{"formula": "solution-phase reaction Si(OH)₂(OSiH₃)(CH₂NH₂) + H₂O → Si(OH)₃(CH₂NH₂) + SiH₃(OH) (solvent: water)", "case": "undissociated molecules at 1 mol/L in pure water, no explicit solvent", "xc": "PBE0-D3(BJ)/SMD//B3LYP-D4", "remark": "checked against only a few measurements", "ΔG of reaction (25 °C) [kJ mol⁻¹]": 6.8}
{"formula": "aqueous reaction S(O)2(OH)(OOH) + H16OSi10 (SMILES O[Si]12[SiH2][SiH]3[SiH2][SiH]([SiH2][SiH]([SiH2]3)[SiH2]1)[SiH2]2) → H2SO4 + H16O2Si10 (SMILES O[Si]12O[SiH2][SiH]3[SiH2][SiH]([SiH2][SiH]([SiH2]3)[SiH2]1)[SiH2]2)", "case": "undissociated molecules at 1 mol/L in pure water, no explicit solvent", "xc": "LC-ωPBE-D3(BJ)/SMD//B3LYP-D4", "remark": "checked against only a few measurements", "ΔG of reaction (25 °C) [kJ mol⁻¹]": -513.8}
{"formula": "solution-phase reaction H₂O₂ + SiF(OH)₂(GeH₃) → H₂O + SiF(OH)₂(OGeH₃) (solvent: water)", "case": "undissociated molecules at 1 mol/L in pure water, no explicit solvent", "xc": "r²SCAN-D4/SMD//B3LYP-D4", "remark": "checked against only a few measurements", "ΔG of reaction (25 °C) [kJ mol⁻¹]": -462.8}
{"formula": "the aqueous reaction HOCl + GeH(OH)2(GeH3) → HCl + GeH(OH)2(OGeH3)", "case": "undissociated molecules at 1 mol/L in pure water, no explicit solvent", "xc": "r²SCAN-D4/SMD//B3LYP-D4", "remark": "checked against only a few measurements", "ΔG of reaction (25 °C) [kJ mol⁻¹]": -285.8}
{"formula": "solution-phase reaction HF + AlCl₂(PH₂)(H₂O) → PH₃ + AlFCl₂(H₂O) (solvent: water)", "case": "undissociated molecules at 1 mol/L in pure water, no explicit solvent", "xc": "r²SCAN-D4/SMD//B3LYP-D4", "remark": "checked against only a few measurements; the continuum hydrates HF too weakly", "ΔG of reaction (25 °C) [kJ mol⁻¹]": -142.6}
{"formula": "conversion of H₂O₂ + Ta(O)(OH)₂(NHTa(O)(OH)₂) to Ta(O)(OH)₂(NH₂) + Ta(O)(OH)₂(OOH) in water", "case": "undissociated molecules at 1 mol/L in pure water, no explicit solvent", "xc": "PBE0-D3(BJ)/SMD//B3LYP-D4", "remark": "checked against only a few measurements", "ΔG of reaction (25 °C) [kJ mol⁻¹]": -27.4}
{"formula": "solution-phase reaction NH₂OH + SiH(OH)(SiH₃)₂ → SiH(OH)(ONH₂)(SiH₃) + SiH₄ (solvent: water)", "case": "undissociated molecules at 1 mol/L in pure water, no explicit solvent", "xc": "ωB97M-V/C-PCM//B3LYP-D4", "remark": "checked against only a few measurements", "ΔG of reaction (25 °C) [kJ mol⁻¹]": -102.8}
{"formula": "aqueous reaction H3PO4 + Zn(OH)(SH)(H2O)2 → Zn(OH)(OP(O)(OH)2)(H2O)2 + H2S", "case": "undissociated molecules at 1 mol/L in pure water, no explicit solvent", "xc": "ωB97M-V/SMD//B3LYP-D4", "remark": "checked against only a few measurements", "ΔG of reaction (25 °C) [kJ mol⁻¹]": -22.7, "electronic reaction energy [kJ mol⁻¹]": -35.9}